| Compound | Space group | System | Functional | Remark | Result |
|---|---|---|---|---|---|
| vacuum-separated Hf0.5Zr0.5O2 (001) slab containing 6 cation planes and constructed from the tetragonal structure (space group P42/nmc) | - | indexed with a = 3.6 Å, b = 3.6 Å, c = 5.2 Å, alternating Hf/Zr layers, coverage of 1 H2O per 26 Å² surface cell on each side | PBEsol on r2SCAN+rVV10 geometries | not checked against measurements; the film left that phase as it relaxed, and what it became depends on the search; sensitive to the arrangement of H | magnitude of the difference between its faces' vacuum levels 0.18 eV |
| O on N's site beside a vacancy of N in free-standing monolayer h-BN | - | - | rev-vdW-DF2 | such values missed their lab check | transition level above valence band (+2/+1) -0.64 eV; transition level relative to the vacuum level (+2/+1) -6.62 eV; transition level above valence band (+1/0) 0.43 eV; transition level relative to the vacuum level (+1/0) -5.55 eV; transition level above valence band (0/-1) 3.57 eV; transition level relative to the vacuum level (0/-1) -2.40 eV |
| isolated neutral C–Nb atom pair | - | lowest unrestricted SCF solution located | scalar-relativistic r2SCAN | - | net number of unpaired spins (0.125 Å apart) 1; net number of unpaired spins (0.15 Å apart) 1; net number of unpaired spins (0.2 Å apart) 1; net number of unpaired spins (0.25 Å apart) 1; net number of unpaired spins (0.3 Å apart) 3; net number of unpaired spins (0.35 Å apart) 3 |
| TiI3(a) → TiI2(a) + I(a) on the Si-terminated (111) face of TiSi2, Strukturbericht C54 | - | - | rev-vdW-DF2 | this method missed its lab check | activation barrier from the adsorbed reactant 0.30 eV |
| the reaction CO* → C* + O* on Ir(111) precovered with 3.9 CH per nm² | - | 1.03 nm² cell | harmonic transition-state theory on rev-vdW-DF2 | this method missed its lab check on clean surfaces' barriers | log10 of the forward rate constant in s⁻¹ (200 °C) -23.7; log10 of the forward rate constant in s⁻¹ (300 °C) -17.5; log10 of the forward rate constant in s⁻¹ (400 °C) -13.1; log10 of the backward rate constant in s⁻¹ (300 °C, per site at unit coverages) -2.1; log10 of the reaction probability per collision from the gas (300 °C, if the layer doesn't block it) -16.4 |
| InAs (F-43m) at a substitutional C doping level of 6.6×10²⁰ cm⁻³ (As-site dopant fraction x = 3.7%) | - | neutral dopant superlattice, r2SCAN+rVV10 cell parameters of the undoped host | r2SCAN | the same calculation in HSE06 missed its lab check | change from spin-orbit coupling in the optical effective mass (undoped host with as many holes in rigid bands) 23 % |
| amorphous HfO2 surface with OH at an areal density of 6.7 nm⁻² | - | Cl atom (in Cl5Si2; bonded to Si; one of 5 alike) of reacted Si2Cl6 (split into Cl5Si2 (on O) and Cl (with no bond to the surface)), surface concentration Γ = 0.84 nm⁻² | PBEsol ΔSCF on r2SCAN+rVV10 geometries | not checked against measurements; one small patch, and a learned potential made the glass; other products may be lower | core-level Cl 2p3/2 binding-energy shift (relative to Cl bonded to Si in gaseous Si2Cl6) -1.75 eV |
| gaseous Mo(CH3O)(OH)Cl2 | - | - | r2SCAN-D4//ωB97X-D3(BJ) | the singlet is spin-contaminated, so the true gap may be twice this | energy of the singlet relative to the triplet 41.2 kJ/mol |
| an isolated pair of neutral Ti and Co atoms | - | lowest electronic state found, relative to the separate atoms | scalar-relativistic LDA | not checked against measurements | interaction energy (0.5 Å apart) 1056.7 eV; interaction energy (0.6 Å apart) 530.3 eV; interaction energy (0.7 Å apart) 279.4 eV; interaction energy (0.8 Å apart) 154.5 eV; interaction energy (0.9 Å apart) 87.41 eV; interaction energy (1 Å apart) 48.37 eV |
| Si(100)-(2×1) passivated with one H per dimer atom (two per dimer) at an adsorbed HCl coverage of 2.5 per nm² | - | lateral cell area of 1.18 nm² | HSE06//r2SCAN+rVV10 | a rebuilt layer, which a real surface needn't reach; r2SCAN+rVV10 missed its lab check on level shifts | highest occupied level of the slab (relative to vacuum) -5.89 eV; lowest unoccupied level of the slab (relative to vacuum) -3.87 eV |
| am-In2O3 | - | hydroxyl's O at interstitial H (charge +1) | LAK with a full core hole on r2SCAN geometries | such values missed their lab check; a learned potential made the glass; some sites aren't minima in HSE06; some sites include a lasting rearrangement of the glass | shift of the onset of the O K-edge absorption (relative to the same atom without the defect, mean over 16 sites) 2.16 eV; shift of the onset of the O K-edge absorption (relative to the same atom without the defect, lowest of 16 sites) 1.52 eV; shift of the onset of the O K-edge absorption (relative to the same atom without the defect, highest of 16 sites) 2.61 eV; scatter (1σ) of the shift of the onset of the O K-edge absorption (over 16 sites) 0.29 eV; shift of the onset of the O K-edge absorption (relative to the same atom without the defect, mean over the 4 sites where it's bonded to 2 In) 1.98 eV; shift of the onset of the O K-edge absorption (relative to the same atom without the defect, mean over the 11 sites where it's bonded to 3 In) 2.21 eV |
| wet-etch step in which aqueous HF and H3O⁺ together break the Ge-O bond of the SiGe oxide model Ge(OH)3-OSi(OH)3 | - | 3 more waters included explicitly, 1 mol dm⁻³ etchant with its components already associated, proceeds associatively | B3LYP-D4/C-PCM | this method missed its lab check | Gibbs energy rise at 25 °C (between the two points that set ωB97M-V's barrier) 18.7 kJ/mol |
| GaN with 16.7% cation-site Sc doping in the layered-hexagonal (h-BN-type) phase, layers held planar | - | in-plane cell vectors of the wurtzite phase's (0001) plane scaled by 0% biaxial strain, one special quasi-random Ga40Sc8N48 cell | r2SCAN+rVV10 | not checked against measurements | energy relative to the wurtzite film 449.0 meV per formula unit |
| amorphous mixed oxide of indium, gallium and zinc in the atomic proportions 3:1:2 | - | O atom (bonded to 1 In, 1 Ga and 1 Zn; 3.53 Å from the defect) at interstitial H (charge +1; as a hydroxyl; nearest metals Zn at 2.4 Å, In at 2.5 Å, In at 2.7 Å, Ga at 3.0 Å and In at 3.0 Å) | HSE06 on r2SCAN geometries | such values missed their lab check; a learned potential made the glass | quadrupole coupling C_Q of ¹⁷O 4.90 MHz |
| O_i near the interfaces of the HfO2/SiO2/Si(001) stack | - | in a-SiO2 at a distance of 1.1 Å from interface 1, where the upper Si(001) surface meets SiO2, attached to 2 Si when q = 0 and 2 Si when q = -2 | HSE06 | one site in one model; the defect moves or rebonds away from this site; its depth differs with its charge | net spin moment (charge state -2) 0.00 μB; length of the O atom's shortest bond, to Si (charge state -2) 1.584 Å; intrinsic atomic orbital (IAO) charge of the O atom (charge state -2) -0.92 e |
| a single Co adatom on Ru(0001) with Ta in a quarter of its top layer | - | - | RPBE | not checked against measurements; the added element's arrangement is assumed | hopping diffusion barrier in the easiest direction 0.492 eV |
| a-InGaZnO4 (cooling rate 3 K/ps) | - | In atom (bonded to 6 O; 3.68 Å from the defect) at interstitial H (charge -1; as a hydroxyl; nearest metals Ga at 2.4 Å, Zn at 2.6 Å, Ga at 2.6 Å, In at 2.7 Å and In at 2.9 Å) | HSE06 on r2SCAN geometries | such values missed their lab check, which had only other elements; a learned potential made the glass; metals trap two of the electrons, and in HSE06 such forms are almost never as stable as charge +1; includes a lasting rearrangement of the glass | quadrupole coupling C_Q of ¹¹⁵In -221 MHz |
| step in which adsorbed CH2CHC(C)O and adsorbed O react to give adsorbed CHCHC(C)O and adsorbed OH on Mo(321) | - | - | harmonic transition-state theory on r2SCAN+rVV10//rev-vdW-DF2 | the same calculation in rev-vdW-DF2 missed its lab check on barriers | log10 of the forward rate constant in s⁻¹ (200 °C, per site at unit coverages) 0.8; log10 of the forward rate constant in s⁻¹ (300 °C, per site at unit coverages) 2.9; log10 of the forward rate constant in s⁻¹ (400 °C, per site at unit coverages) 4.3; log10 of the backward rate constant in s⁻¹ (300 °C, per site at unit coverages) 4.2 |
| hexagonal LuNiPb | P-62m | geometry optimized at the r²SCAN level | HSE06 + Boltzmann transport with a constant mean free path | the same calculation in r2SCAN missed its lab check; so anisotropic that a polycrystal's value can lie far from the mean | ordinary weak-field Hall coefficient at 295 K (negative if electron-like) (field along a) 1.06 ×10⁻¹⁰ m³/C; ordinary weak-field Hall coefficient at 295 K (negative if electron-like) (field along c) 34.3 ×10⁻¹⁰ m³/C; ordinary weak-field Hall coefficient at 295 K (negative if electron-like) (averaged over directions) 12.1 ×10⁻¹⁰ m³/C |
| amorphous mixed oxide of indium, gallium and zinc in the atomic proportions 5:1:6 | - | O atom (bonded to 1 In, 1 Ga and 2 Zn; 3.15 Å from the defect) at an O vacancy (charge +2; the missing O was bonded to 1 In, 1 Ga and 2 Zn; nearest metals In at 2.2 Å, Zn at 2.6 Å, Zn at 2.8 Å, Ga at 2.9 Å and Zn at 3.0 Å) | r2SCAN | not checked against measurements; a learned potential made the glass; the structure isn't a minimum in HSE06; without the cell's charged background, about 0.2 eV higher per unit of positive charge; with the core hole its sign may differ | initial-state O 1s binding-energy shift (relative to its element's mean in the defect-free film) -0.04 eV; initial-state O 1s binding-energy shift (relative to the same atom without the defect) -0.04 eV |
| electrochemical reduction of [SnCl3(H2O)3]⁺(aq) by 2 e⁻ to give [SnCl3]⁻(aq) with loss of 3 H2O | - | - | LC-ωPBE-D3(BJ)/SMD//B3LYP-D4 with no outer waters and a literature proton hydration energy | the same calculation in ωB97M-V/SMD missed its lab check; the method's mean absolute error on like measurements is 0.44 V | standard reduction potential vs SHE 0.47 V |
| the gas-phase reaction Cu(hfac)(vtms) + H2O → Cu(OH)(vtms) + Hhfac | - | hfac: hexafluoroacetylacetonato, vtms: vinyltrimethylsilane | CCSD(T)//PBE0-D3(BJ) | not checked against measurements | reaction enthalpy at 298 K 136.1 kJ/mol |
| SiMe2(OMe)2 adsorbed on α-cristobalite SiO2(101) with 4.9 single silanols per nm² | - | molecular adsorption, coverage 0.61 nm⁻² | r2SCAN+rVV10 | - | deformation energy of the surface 0.23 eV; deformation energy of the adsorbate 0.14 eV; interaction energy of the deformed adsorbate and surface -1.43 eV; nonlocal dispersion term of the adsorption energy -0.38 eV |
| coherent, periodic (111) multilayer of perovskite-phase SrTiO3 and LaAlO3 | - | 2 and 2 cation planes in turn, stress-free, space group R3 | DD-PBE0 on r2SCAN+rVV10 geometries | not checked against measurements; functionals give different space groups | calculated band gap 4.45 eV |